Simulation summary

Q: What does r2SCAN meta-GGA give for NiFe<sub>3</sub> (No. 123)?
A: The atomic volume is 11.6 Å³ per atom.

Q: What does r2SCAN meta-GGA give for SnPt<sub>2</sub>Mg<sub>8</sub> (No. 12)?
A: The atomic volume is 20.0 Å³ per atom.

Q: What does r2SCAN meta-GGA give for Mo<sub>3</sub>Y<sub>2</sub>Si<sub>4</sub> (No. 14)?
A: The calculated bandgap is 0.00 eV.

Task: estimate the r2SCAN meta-GGA result for Cu<sub>13</sub>Ni<sub>3</sub> (No. 38).
Answer: ΔH<sub>f</sub> 0.03 eV atom⁻¹

Task: estimate the HSE06 hybrid DFT result for gallium sesquitelluride (No. 9).
Answer: calculated direct gap E<sub>g</sub>^dir 1.51 eV

Task: estimate the r2SCAN meta-GGA result for Fe<sub>2</sub>ScSi<sub>2</sub> (No. 139).
Answer: shear modulus 63 GPa and Young's modulus 163 GPa

Q: What does GGA-PBEsol give for Ni<sub>7</sub>Mg<sub>2</sub> (40-1) (No. 12)?
A: The work function Φ is 4.31 eV.

Task: estimate the r2SCAN meta-GGA result for RuLa<sub>3</sub>Si<sub>3</sub> (No. 12).
Answer: D<sub>calc</sub> 6.01 g/cm3, energy relative to competing phases 44 meV per atom, atomization energy per atom 5.37 eV atom⁻¹ and density of states at the Fermi energy 0.42 per eV per atom